First-principles data

We ran r2SCAN meta-GGA on an Al5 Sc6 Zn1(010) slab (space group Cmmm) (21.2 Å film) and found that its density of electronic states g(E) within roughly 0.2 eV on either side of the Fermi level is 0.467 states/eV per atom.
When a Pd1 Rh1 Sc2(110) slab (space group P4/mmm) (4.5 Å film) is calculated with vdW-DF-cx, the density of electronic states g(E) within roughly 0.2 eV on either side of the Fermi level is 0.599 states/eV per atom.
We ran optPBE-vdW on a Mo1 N4 Nb2 Zr1(11-20) slab (space group P3m1) (7.5 Å film) and found that its density of electronic states g(E) within roughly 0.2 eV on either side of the Fermi level is 0.492 states/eV per atom.
We ran HSE06 hybrid DFT on Au5 Ta1 (space group P4/mmm) and found that its density of electronic states g(E) within roughly 0.2 eV on either side of the Fermi level is 0.355 states/eV per atom.
We ran r2SCAN+rVV10 on an Au2 Sn3(0001) slab (space group P63/mmc) (6.6 Å film) and found that its density of electronic states g(E) within roughly 0.2 eV on either side of the Fermi level is 0.513 states/eV per atom.
When an Au2 Pt1(11-20) slab (space group P-3m1) (4.3 Å film) is calculated with r2SCAN meta-GGA, the density of electronic states g(E) within roughly 0.2 eV on either side of the Fermi level is 0.769 states/eV per atom.
When the (110) surface of MgLa2Zn (space group P4/mmm) (10.7 Å film) is calculated with HISS, the density of electronic states g(E) within roughly 0.2 eV on either side of the Fermi level is 0.581 states/eV per atom.
We ran DFT (PBEsol) on Br4 Cs2 I2 Tc1 (space group I4/mmm) and found that its density of electronic states g(E) within roughly 0.2 eV on either side of the Fermi level is 1.325 states/eV per atom.
When a Hf1 Mo1 Si1(10-10) slab (space group P-62m) (12.1 Å film) is calculated with r2SCAN meta-GGA, the density of electronic states g(E) within roughly 0.2 eV on either side of the Fermi level is 0.726 states/eV per atom.
When As1 In3 N1 Sb1 (space group Cm) is calculated with DFT (PBEsol), the density of electronic states g(E) within roughly 0.2 eV on either side of the Fermi level is 0.143 states/eV per atom, the arithmetic mean of the Voigt and Reuss shear moduli is 24.92 GPa, the polycrystalline Young's modulus (Hill) is 66.22 GPa, the Hill-averaged Poisson ratio is 0.329, the empirical Vickers hardness estimate is 3.763 GPa and the aggregate compressional wave velocity VP is 3.975 km s⁻¹.
When a Cu2 Nb3(110) slab (space group I4/mmm) (9.2 Å film) is calculated with MVS, the density of electronic states g(E) within roughly 0.2 eV on either side of the Fermi level is 0.727 states/eV per atom.
When Cr1 Ir2 Pd1 (space group R-3m) is calculated with HSE06 hybrid DFT, the density of electronic states g(E) within roughly 0.2 eV on either side of the Fermi level is 0.635 states/eV per atom and the mean Fermi velocity ⟨vF⟩ is 6.321 10⁵ m/s.
When an Ag7 Cu2(0001) slab (space group R-3) (13.6 Å film) is calculated with HSE06 hybrid DFT, the density of electronic states g(E) within roughly 0.2 eV on either side of the Fermi level is 0.260 states/eV per atom.
We ran r2SCAN meta-GGA on an Al1 Au5 Zn4(110) slab (space group P4/mmm) (8.9 Å film) and found that its density of electronic states g(E) within roughly 0.2 eV on either side of the Fermi level is 0.258 states/eV per atom.
We ran BEEF-vdW on the (110) surface of TiMn2Sb (space group Fm-3m) (4.2 Å film) (remark: doubtful) and found that its density of electronic states g(E) within roughly 0.2 eV on either side of the Fermi level is 0.760 states/eV per atom, its spin polarization ratio near the Fermi energy is -3.65 % and its maximum spin magnetic moment on a single atom is 2.152 μ_B.
When a slab cut parallel to the (10-10) plane of Al3 Ir1 Nb2 (about 9 Å thick (on the ordered crystal's own axes)) is calculated with HISS, the density of electronic states g(E) within roughly 0.2 eV on either side of the Fermi level is 0.343 states/eV per atom.
We ran r2SCAN meta-GGA on a slab cut parallel to the (001) plane of Ag1 Al1 Zr1 (about 11 Å thick (on the ordered crystal's own axes), with Cu for the outermost Ag) and found that its density of electronic states g(E) within roughly 0.2 eV on either side of the Fermi level is 0.562 states/eV per atom.
When an Au2 Cu1 Ni1 Sn2(100) slab (space group Immm) (7.9 Å film) is calculated with r2SCAN+rVV10 (remark: doubtful), the density of electronic states g(E) within roughly 0.2 eV on either side of the Fermi level is 0.373 states/eV per atom.
We ran HSE06 hybrid DFT on a C2 Ga1 Zn1 Zr4(11-20) slab (space group P-6m2) (6.6 Å film) and found that its density of electronic states g(E) within roughly 0.2 eV on either side of the Fermi level is 0.538 states/eV per atom.
When the (110) surface of MnRh2Ga (space group Fm-3m) (4.2 Å film) is calculated with r2SCAN+rVV10 (remark: doubtful), the density of electronic states g(E) within roughly 0.2 eV on either side of the Fermi level is 0.796 states/eV per atom.
We ran r2SCAN meta-GGA on an Au4 Mg1 Ti1(010) slab (space group Cmmm) (17.2 Å film) and found that its density of electronic states g(E) within roughly 0.2 eV on either side of the Fermi level is 0.539 states/eV per atom.
When Co1 Ga1 Pt1 Sc1 (space group F-43m) is calculated with r2SCAN meta-GGA, the density of electronic states g(E) within roughly 0.2 eV on either side of the Fermi level is 0.256 states/eV per atom, the mean Fermi velocity ⟨vF⟩ is 6.387 10⁵ m/s, the spin polarization ratio near the Fermi energy is 64.28 % and the maximum spin magnetic moment on a single atom is 1.386 μ_B.
We ran vdW-DF3-opt1 on the (100) surface of MgHfBi (space group P4/nmm) (4.3 Å film) and found that its density of electronic states g(E) within roughly 0.2 eV on either side of the Fermi level is 1.391 states/eV per atom.
When an Ir5 Rh4(100) slab (space group I4/mmm) (4.0 Å film) is calculated with r2SCAN+SOC, the density of electronic states g(E) within roughly 0.2 eV on either side of the Fermi level is 1.615 states/eV per atom.
When Al1 O1 Zr6 (space group R-3) is calculated with DFT (PBEsol), the density of electronic states g(E) within roughly 0.2 eV on either side of the Fermi level is 0.926 states/eV per atom, the arithmetic mean of the Voigt and Reuss shear moduli is 40.74 GPa, the polycrystalline Young's modulus (Hill) is 109.4 GPa, the stiffness matrix element C11 is 175.9 GPa, the stiffness matrix element C12 is 81.60 GPa and the stiffness matrix element C13 is 80.28 GPa.
We ran HSE12s on the (10-10) surface of Y3PtPd2In3 (space group P-62m) (6.6 Å film) (remark: doubtful) and found that its density of electronic states g(E) within roughly 0.2 eV on either side of the Fermi level is 0.557 states/eV per atom.
We ran MS-B86bl on the (11-20) surface of mitrofanovite Pt3Te4 (space group R-3m) (6.0 Å film) and found that its density of electronic states g(E) within roughly 0.2 eV on either side of the Fermi level is 0.559 states/eV per atom.
We ran DFT-LDA on a slab cut parallel to the (110) plane of Mo1 Nb1 W1 (about 8 Å thick ({10-10} on the underlying hexagonal axes)) and found that its density of electronic states g(E) within roughly 0.2 eV on either side of the Fermi level is 0.919 states/eV per atom.
When the (101) surface of Sc3Ru2Al (space group P4/mmm) (12.3 Å film) is calculated with HSE06 hybrid DFT, the density of electronic states g(E) within roughly 0.2 eV on either side of the Fermi level is 0.486 states/eV per atom.
When Pu1 Sb1 (space group Fm-3m) is calculated with HSEsol (remark: doubtful: the cells may be in different spin or electronic states, so their differences needn't come from the stated change), the density of electronic states g(E) within roughly 0.2 eV on either side of the Fermi level is 1.364 states/eV per atom, the spin polarization ratio near the Fermi energy is 87.72 % and the maximum spin magnetic moment on a single atom is 5.000 μ_B. When it is measured, the ordered moment is 0.63 μB (for Pu).
We ran HSE12 on a Co1 Mo1 P2(11-20) slab (space group P63/mmc) (8.2 Å film) and found that its density of electronic states g(E) within roughly 0.2 eV on either side of the Fermi level is 0.327 states/eV per atom.
We ran r2SCAN meta-GGA on a Ba6 In1 Mg2(100) slab (space group Fmmm) (6.1 Å film) and found that its density of electronic states g(E) within roughly 0.2 eV on either side of the Fermi level is 1.007 states/eV per atom.